First-principles data

crystal & symmetry & case & theory & lattice thermal conductivity along the a axis within a single 100 nm grain [W/m-K] & lattice thermal conductivity along the b axis within a single 100 nm grain [W/m-K] & phonon thermal conductivity in the c direction inside one 100 nm grain [W/m-K] \\
\hline
B1 Mn1 O4 Pb1 & Pnma & at T = 300 K & r2SCAN+U & 1.4 & 2.6 & 2.0 \\
In1 Si1 Te3 & C2/m & at T = 300 K & r2SCAN+rVV10 & 1.9 & 1.8 & 0.57 \\
Rb3AuSi4 & Pmmn & at 300 K & r2SCAN & 0.46 & 0.33 & 0.71 \\
barium bismuth gallium oxide BaBi2Ga2O7 & C2 & at T = 600 K & r2SCAN & 0.89 & 0.79 & 0.71 \\